Calculated properties

At the rev-vdW-DF2 level, the reaction Ru(CH2CHCHCH2)(PhEt)* → Ru(CH2CHCHCH2)* + PhEt* on Ru(0001) precovered with 0.6 PhEt per nm² (1.59 nm² cell, PhEt: ethylbenzene) (remark: this method missed its lab check on clean surfaces' barriers; the clean surface was searched harder than the layer) shows a TS energy shift, covered minus clean surface, gas-referenced of 0.67 eV.